Calculated properties

compound & case & method & remark & result \\
\hline
Co/Si-terminated CoSi(100) with adsorbed SiH$_{3}$SiH & - & r²SCAN+rVV10//rev-vdW-DF2 & the same calculation in rev-vdW-DF2 missed its lab check; the slab's lower magnetic state isn't used & formation energy ΔE$_{f}$ with respect to gaseous SiH$_{4}$ and H$_{2}$ -2.14 eV \\
interstitial F in amorphous In-Ga oxide (In:Ga = 1:1) & at a site where it rests at charge -1 as a fluoride ion, with F bonded to In at 2.17 Å, Ga at 2.24 Å, In at 2.62 Å, Fermi level at the conduction band minimum, against ½F2 & DD-PBE0 & a learned potential made the glass; not checked against measurements; one site in one model; includes a lasting rearrangement of the glass & formation energy in charge state -1 -3.34 eV \\
atomic O adsorbed on Ir(111) precovered with 13.6 F per nm² & 1.03 nm² cell & RPBE//rev-vdW-DF2 & the same calculation in rev-vdW-DF2 missed its lab check on clean surfaces & formation energy ΔE$_{f}$ with respect to gaseous H$_{2}$O and H$_{2}$ 1.92 eV; change in adsorption energy relative to the clean surface (positive = weaker binding) 1.07 eV \\
Al/Co-terminated CoAl(110) with adsorbed Co(PF$_{3}$)$_{2}$ & - & rev-vdW-DF2 & this method missed its lab check & ΔE$_{f}$ [Co(s), HF(g), PH$_{3}$(g), H$_{2}$(g) reference] -4.66 eV \\